First-principles data

bare TiN(100), reaction [C2H5O]* + HfCl4 → Cl* + [C2H5O]HfCl3 at a full inhibitor layer of ethanol (bound by EtOH → C2H5O* + ½ H2; 6.7 per nm²), less one molecule per cell,, 1.78 nm² cell, gas at 10 Pa by transition-state theory on optB88-vdW//r²SCAN+rVV10 (remark: not checked against measurements; from a constrained structure, not a true saddle; in the adsorbed product the ligand only bridges to the surface; the constraint may raise the top; the products lie above the transition state; with estimated vibrations) => log10(k_−1/s⁻¹) for the reverse step at 250 °C 2.0
the gas-phase reaction TiCl3(NHEt) → TiHCl3 + HN=CHMe by PBE0-D3(BJ) => imaginary frequency of the transition state (absolute value) 173 cm⁻¹, C-H distance of the breaking bond at the TS 1.987 Å, Ti-N distance of the breaking bond at the TS 2.157 Å, TS Ti-H bond distance (bond being made) 1.701 Å
C at the Mo(110)/β-Si3N4(0001) coincidence interface, areal solute density 1/1.05 nm⁻², commensurate 15:2 surface cells, θ = 19.5°, ε(Si3N4) = 3.6%, 1.5% by RPBE (remark: the same calculation in r2SCAN missed its lab check; an idealized interface, with no sites tried inside the Si3N4; the fracture surfaces are metastable) => solute-induced change in the work of separation per solute atom in the Rice-Wang model, solute on the Mo side after fracture (negative = embrittling) 0.08 eV
a single Ru adatom on bare GaAs(110) by r²SCAN+rVV10 (remark: this method missed its lab check on metal adatoms; it lies within the top layers, so is no ordinary adatom; functionals disagree on its spin) => adatom adsorption energy, E_ads = E(slab+atom) − E(slab) − E(atom) -4.235 eV
α-cristobalite SiO2(101) with 4.9 F per nm², surface F atom (bonded to Si, and to Al of the adsorbate; 0.4 Å below the adsorbate-free surface's top heavy atom) beside intact adsorbed AlCl3, coverage 0.61 per nm² by r²SCAN ΔSCF on r²SCAN+rVV10 geometries (remark: its lab check passed, but had no case like this) => binding energy E_b of the fluorine 1s level with respect to the vacuum level of the surface without adsorbates (calibrated to one measured line) 694.76 eV
alpha-aluminum oxide, Hf-on-Al substitution (HfAl), charge 0, spin 1/2, about C3 symmetry, nucleus: Al with 6 O at 1.82 to 1.99 Å, 2.91 Å from the atom with the most spin, mean of 3 alike by PBEsol on HSE06 geometries => spin density integrated over the atom's Voronoi cell 0.005 electrons
the reaction CH2CHCCH* → CHCHCCH* + H* on Ni/Si-terminated NiSi(010) (axes b < a < c) by optB88-vdW//rev-vdW-DF2 (remark: the same calculation in rev-vdW-DF2 missed its lab check) => forward barrier E_a,fwd, referenced to the adsorbed reactant 0.98 eV, TS energy vs. gas-phase reactant -2.34 eV
MFM capacitor of tetragonal (P4mm) BaTiO3 (001) with its Ir-terminated IrAl(001) top and bottom electrodes shorted, monodomain ferroelectric of 17 cation planes with TiO2 terminations, CsCl-type IrAl epitaxially strained to it, atomically sharp interfaces by r²SCAN+rVV10 (remark: this method missed its lab check; the electrode is strained by up to 6.2%; carriers spilled into the film in r2SCAN+rVV10, so barriers and fields reflect a pinned band edge, not the interface; includes any change in the interface's bonding) => change in electron Schottky barrier height on polarization reversal (P away from minus toward the electrode) 0.53 eV, switching-induced shift of the electron injection barrier, extrapolated to a thick film (P away from minus toward the electrode) 0.69 eV, effective screening length of the metal–ferroelectric interface 0.089 Å